At the r2SCAN+rVV10 level, a free-standing (-101) film of 8 cation layers cut from monoclinic (P21/c) HfO2 (with 3 × (O replaced by NH) on each face per 35 Å² cell) (remark: not checked against measurements; sensitive to the arrangement of H; the k-mesh can miss a band edge) shows an electron affinity (from the bulk band edge, mean of both faces) of 0.88 eV.
At the one-shot HSE06 on r2SCAN+rVV10 orbitals and geometries level, a free-standing (101) film of 8 cation layers cut from polar orthorhombic (Pca21) Hf0.5Zr0.5O2 (polar axis c, Hf and Zr in alternate planes, with 1 × (Cl⁻ added on the positive face and H⁺ added on the negative face) per 37 Å² cell) (remark: not checked against measurements; sensitive to the arrangement of H; the k-mesh can miss a band edge) shows an electron affinity (from the bulk band edge, polarization's positive face) of 2.47 eV and an electron affinity (from the bulk band edge, polarization's negative face) of 1.12 eV.